| crystal | symmetry | theory | free-carrier plasma frequency [eV] | r.m.s. Fermi speed [×10⁵ m/s] | ρλ [×10⁻¹⁶ Ω m²] | lowest plasma frequency ωp [eV] | maximum plasma frequency [eV] | ρλ product along the best axis [×10⁻¹⁶ Ω m²] |
|---|---|---|---|---|---|---|---|---|
| Ru2AuAl3 intermetallic | Cmmm | r²SCAN | 4.17 | 7.34 | 22.9 | 3.85 | 4.43 | 19.6 |
| H2Te2Ti | C2/m | r²SCAN+rVV10 | 2.26 | 4.04 | 42.5 | 0.11 | 2.78 | 28.2 |